LDA on r²SCAN+rVV10 geometries gives a free-standing (111) film of 8 cation layers cut from polar orthorhombic (Pca21) ZrO2 (polar axis c, bare) (remark: not checked against measurements; includes the effect of the field from its faces' net charge) a slab energy in excess of the bulk crystal divided by the total area of both surfaces of 1.627 J/m^2 and a ΔE vs. bulk monoclinic (P21/c) of 330.5 meV per cation. one-shot HSE06 on r²SCAN+rVV10 orbitals and geometries predicts that an isolated slab with 4 metal-atom layers built from bulk P42/nmc HfO2 in the (001) orientation (indexed on a 3.6 × 3.6 × 5.2 Å cell, in-plane lattice relaxed, with areas as cut, bare) (remark: not checked against measurements; the film left that phase as it relaxed, and what it became depends on the search) has a slab energy in excess of the bulk crystal divided by the total area of both surfaces of 0.768 J/m^2 and a ΔE vs. bulk monoclinic (P21/c) of 460.3 meV per cation. r²SCAN on r²SCAN+rVV10 geometries gives a free-standing (001) film of 2 cation layers cut from polar orthorhombic (Pca21) Hf0.5Zr0.5O2 (polar axis c, Hf and Zr in alternate planes, in-plane lattice relaxed, with areas as cut, bare, faces named by its polarization as cut) (remark: not checked against measurements; the film left that phase as it relaxed, and what it became depends on the search) a slab energy in excess of the bulk crystal divided by the total area of both surfaces of 0.797 J/m^2, a ΔE vs. bulk monoclinic (P21/c) of 712.9 meV per cation and a vacuum level step across the film (positive-polarization side minus negative-polarization side) of 0.00 eV.